Calculated properties

YFeNiSi2(100) surface (I-4m2) (5.8 Å thick) was studied in GGA-PBEsol (remark: doubtful), where its density of states within about 0.2 eV of the Fermi level equals 0.860 states/eV per atom. Within GGA-PBEsol, fluorite-type CoSi2(111) surface (Fm-3m) (12.4 Å thick) is found to have a density of states within about 0.2 eV of the Fermi level of 0.527 states/eV per atom. Within GGA-PBEsol, hexagonal NiSe (P63/mmc) is found to have a density of states within about 0.2 eV of the Fermi level of 0.616 states/eV per atom and a mean Fermi velocity of 4.469 10⁵ m/s. Within GGA-PBEsol, a (11-20) slab of AuAg (~9 Å thick ({110} of the parent cubic lattice), outermost Ag replaced by Li) is found to have a density of states within about 0.2 eV of the Fermi level of 0.327 states/eV per atom.